DFT results

crystal & space group & method & volume [Å³ per atom] \\
\hline
Ta$_{4}$Ir$_{5}$P$_{5}$ & I-4, tetragonal & DFT (r2SCAN) & 17.9 \\